Computed values

GGA-PBEsol predicts that Pd6In2SnSb (P-6m2, No. 187) (same cell size and shape as Ni6In2SnSb) has a density of states within about 0.2 eV of the Fermi level of 0.350 states/eV per atom.
MS-PBEl gives PdAu3Ga6 (P3m1, No. 156) (at a pressure of 4 GPa) a density of states within about 0.2 eV of the Fermi level of 0.291 states/eV per atom.
rVV10 predicts that LaVMnP2 (I-4m2) (remark: doubtful) has a density of states within about 0.2 eV of the Fermi level of 0.772 states/eV per atom, a spin polarisation near the Fermi level of 24.87 %, a shear modulus (Hill average) of 38.13 GPa, a Young's modulus (Hill average) of 100.5 GPa, an elastic constant C11 of 128.8 GPa and an elastic constant C12 of 71.26 GPa.
LDA predicts that Sc2N3 (P-3m1, No. 164) (same cell size and shape as U2N3) has a density of states within about 0.2 eV of the Fermi level of 1.053 states/eV per atom.
mBEEF gives Mn2Rh3Sb (P-3m1) a density of states within about 0.2 eV of the Fermi level of 0.283 states/eV per atom, a spin polarisation near the Fermi level of 69.06 % and a largest spin moment on one atom of 4.039 μB.
r²SCAN predicts that Sc2Rh4ZnSn (R-3m, No. 166) has a density of states within about 0.2 eV of the Fermi level of 0.176 states/eV per atom, a shear modulus (Hill average) of 82.59 GPa, a Young's modulus (Hill average) of 213.6 GPa, an elastic constant C11 of 289.4 GPa, an elastic constant C12 of 117.3 GPa and an elastic constant C13 of 110.8 GPa.
WC gives Hf2Ag5 (I4/mmm, No. 139) a density of states within about 0.2 eV of the Fermi level of 0.351 states/eV per atom.
MVS predicts that Co2HfSi2 (I4/mmm, No. 139) has a density of states within about 0.2 eV of the Fermi level of 0.551 states/eV per atom.
OFR2 predicts that MgTaCo4Ga2 (P4/mmm) (+1.5% uniaxial strain along [110]) has a density of states within about 0.2 eV of the Fermi level of 0.493 states/eV per atom, a spin polarisation near the Fermi level of 63.50 % and a largest spin moment on one atom of 0.416 μB.
r²SCAN gives SrRh2S6 (P-31m) a density of states within about 0.2 eV of the Fermi level of 0.423 states/eV per atom.
GGA-PBEsol predicts that TaPd7 (Fm-3m, No. 225) has a density of states within about 0.2 eV of the Fermi level of 0.809 states/eV per atom.
r²SCAN+SOC predicts that Au3Bi (Pmmn, No. 59) has a density of states within about 0.2 eV of the Fermi level of 0.429 states/eV per atom.
GGA-PBEsol predicts that TiCo7 (Fm-3m) (-2.25% biaxial strain in the (001) plane, other dimensions held) has a density of states within about 0.2 eV of the Fermi level of 1.276 states/eV per atom, a spin polarisation near the Fermi level of -33.15 %, a largest spin moment on one atom of 1.250 μB, a magnetocrystalline anisotropy (positive for an easy axis) of 0.017 meV/atom, a magnetocrystalline anisotropy per volume (positive for an easy axis) of 0.262 MJ/m³ and an orbital moment of the most magnetic element of 0.051 μB.
TM gives Zr3Mo5 (Im-3m, No. 229) a density of states within about 0.2 eV of the Fermi level of 1.275 states/eV per atom.
r²SCAN predicts that Mo2Cr3C2 (C2/m, No. 12) (uniaxial ε_[100] = +2.4%, ε⊥ = 0) (remark: doubtful: the average over energy may be far from the value at the Fermi level itself, and can even change the other way) has a density of states within about 0.2 eV of the Fermi level of 0.659 states/eV per atom.
LDA gives C54-TiSi2 (+2.25% shear deformation between [100] and [001]) a density of states within about 0.2 eV of the Fermi level of 0.377 states/eV per atom.
SCAN gives RuO2 (P42/mnm) (+1% biaxial strain in the (110) plane, other dimensions held) a density of states within about 0.2 eV of the Fermi level of 0.492 states/eV per atom.
BLYP predicts that Sc3Ni (Cmcm, No. 63) (-4.5% biaxial strain parallel to (001), zero out-of-plane strain) has a density of states within about 0.2 eV of the Fermi level of 1.307 states/eV per atom.
vdW-DF-C09 predicts that Ir3Pt2Al5 (P4/mmm) (+2% biaxial strain in the (001) plane) has a density of states within about 0.2 eV of the Fermi level of 0.282 states/eV per atom.
r²SCAN predicts that CuGePSe (R3m, No. 160) has a density of states within about 0.2 eV of the Fermi level of 0.131 states/eV per atom.
GGA-PBEsol predicts that PbZnSe2 (P4/mmm, No. 123) has a density of states within about 0.2 eV of the Fermi level of 0.224 states/eV per atom and a mean Fermi velocity of 7.203 10⁵ m/s.
rev-vdW-DF2 predicts that LaNiAs2 (P4/nmm, No. 129) has a density of states within about 0.2 eV of the Fermi level of 0.739 states/eV per atom.
optB88-vdW predicts that NiCo2Ir2ZnGa2 (P4mm, No. 99) has a density of states within about 0.2 eV of the Fermi level of 0.581 states/eV per atom, a spin polarisation near the Fermi level of -37.10 % and a largest spin moment on one atom of 0.851 μB.
GAM gives TiRu2Ga (Fm-3m) (on the lattice of TiCo2Ga) a density of states within about 0.2 eV of the Fermi level of 0.860 states/eV per atom, a mean Fermi velocity of 3.338 10⁵ m/s, a shear modulus (Hill average) of 153.1 GPa, a Young's modulus (Hill average) of 401.9 GPa, an elastic constant C11 of 507.1 GPa and an elastic constant C12 of 281.9 GPa.
r²SCAN gives Fe3CoPdNi (P4mm, No. 99) a density of states within about 0.2 eV of the Fermi level of 0.898 states/eV per atom, a spin polarisation near the Fermi level of -74.42 % and a largest spin moment on one atom of 3.116 μB.
BEEF-vdW gives TaWTiS6 (Cm, No. 8) a density of states within about 0.2 eV of the Fermi level of 0.395 states/eV per atom.
GGA-PBEsol predicts that PdNiGe2 (P21/m, No. 11) has a density of states within about 0.2 eV of the Fermi level of 0.332 states/eV per atom.
GGA-PBEsol gives NiCuF6 (R-3, No. 148) a density of states within about 0.2 eV of the Fermi level of 0.432 states/eV per atom, a spin polarisation near the Fermi level of -99.61 % and a largest spin moment on one atom of 0.748 μB.
optPBE-vdW predicts that Ge9Sn (I-4) (-0.8% biaxial strain in the (001) plane) has a density of states within about 0.2 eV of the Fermi level of 0.027 states/eV per atom, an energy relative to the unstrained cell of 1.166 meV/atom and a mean in-plane stress, positive in tension of -0.828 GPa.
r²SCAN-L gives RhPt5 (P4/mmm, No. 123) (under biaxial strain of +1.5% in the (001) plane) a density of states within about 0.2 eV of the Fermi level of 1.860 states/eV per atom.
GGA-PBEsol predicts that Ta8Ru (I4/mmm) (-3% biaxial strain in the (100) plane) has a density of states within about 0.2 eV of the Fermi level of 0.940 states/eV per atom, an energy relative to the unstrained cell of 30.90 meV/atom and a mean in-plane stress, positive in tension of -9.801 GPa.
MS-B86bl predicts that BaRhRuSn2 (P4/nmm, No. 129) (remark: doubtful: the k-mesh, or the interpolation on it, may be too coarse) has a density of states within about 0.2 eV of the Fermi level of 0.676 states/eV per atom.